DFT results

rev-vdW-DF2 gives a (100) film of PtSi (about 8 Å thick, with Ge for the outermost Si) a work function of 4.95 eV.

HSE06 hybrid DFT gives Al₂YbSi₂ (space group P3̄m1, trigonal) a theoretical bandgap of 0.00 eV.

r2SCAN meta-GGA gives a neutral Pt vacancy (next to 4 Mg, 4 Pt and 4 Zr) in Mg2ZrPt3 (space group P4/mmm) (24-atom cell) a density of states within about 0.4 eV of the Fermi energy of 0.503 states/eV per atom.

DFT-LDA gives the Nb_Pt defect in tetragonal platinous sulfide (site fraction 1/16) (remark: doubtful) a M_tot per cell of 0.248 μ_B and a largest single-site spin moment (m_max) of 0.129 μ_B.

HISS gives the (010) facet of CuAuF₆ (space group P2₁/c, monoclinic) (8.3 Å thick layer) (remark: doubtful: it includes the strain energy of another functional's geometry) a surface energy per unit area of -0.13 J/m^2.

HSE12s predicts that FePd2Ni5 (space group I4/mmm) has a theoretical bandgap of 0.00 eV.

B3LYP predicts that zinc-blende magnesium selenide has a theoretical largest eigenvalue gap in the neighborhood of the Fermi level of 4.120 eV and a theoretical E_gap (HOMO-LUMO) of 4.120 eV. Experimentally, it has a band gap of 4.0 eV (zincblende).

BEEF-vdW gives a neutral H interstitial in MgCd2ZnSe4 (space group Pm) (32-atom cell, from the pure elements) (remark: doubtful: it includes the strain energy of another functional's geometry) an E_f of 2.00 eV.